{"compound": "one Nb adatom at the triangular-microfaceted B step of the Ru(0001) surface", "method": "PBEsol", "remark": "the same calculation in r2SCAN+rVV10 missed its lab check on barriers", "hopping barrier on the upper terrace [eV]": 0.505, "hopping barrier along the step's foot [eV]": 0.542, "barrier for descending the step by a hop, from its upper edge [eV]": 1.012, "Ehrlich-Schwoebel barrier by a hop (descent saddle less terrace saddle) [eV]": 0.710, "barrier for descending the step by exchange, from its upper edge [eV]": 0.569, "Ehrlich-Schwoebel barrier by exchange (descent saddle less terrace saddle) [eV]": 0.267}
{"compound": "one Ti adatom at the triangular-microfaceted B step of the Cu(111) surface", "method": "RPBE", "remark": "the same calculation in r2SCAN+rVV10 missed its lab check on barriers", "hopping barrier on the upper terrace [eV]": 0.024, "hopping barrier along the step's foot [eV]": 0.210, "barrier for descending the step by a hop, from its upper edge [eV]": 0.733, "Ehrlich-Schwoebel barrier by a hop (descent saddle less terrace saddle) [eV]": 0.709, "barrier for descending the step by exchange, from its upper edge [eV]": 0.081, "Ehrlich-Schwoebel barrier by exchange (descent saddle less terrace saddle) [eV]": 0.057}
{"compound": "a single Mg adatom at an A step (with a square microfacet) of Co(0001)", "method": "RPBE", "remark": "the same calculation in r2SCAN+rVV10 missed its lab check on barriers", "hopping barrier on the upper terrace [eV]": 0.020, "barrier for descending the step by a hop, from its upper edge [eV]": 0.504, "Ehrlich-Schwoebel barrier by a hop (descent saddle less terrace saddle) [eV]": 0.483, "barrier for descending the step by exchange, from its upper edge [eV]": 0.822, "Ehrlich-Schwoebel barrier by exchange (descent saddle less terrace saddle) [eV]": 0.802}
{"compound": "a single W adatom at a B step (with a triangular microfacet) of Al(111)", "method": "RPBE", "remark": "the same calculation in r2SCAN+rVV10 missed its lab check on barriers; the adatom is metastable, as it's lower once it enters or rearranges the surface; it may sink or react before it hops", "hopping barrier on the upper terrace [eV]": 0.306, "barrier for descending the step by a hop, from its upper edge [eV]": 0.766, "Ehrlich-Schwoebel barrier by a hop (descent saddle less terrace saddle) [eV]": 0.456, "barrier for descending the step by exchange, from its upper edge [eV]": 0.049, "Ehrlich-Schwoebel barrier by exchange (descent saddle less terrace saddle) [eV]": -0.261}